Calculated properties

LaAgCdSb2 in P3m1 by PET-OMat-S (machine-learned potential) => softest optical mode frequency at q = 0 (negative if unstable) 39.72 cm-1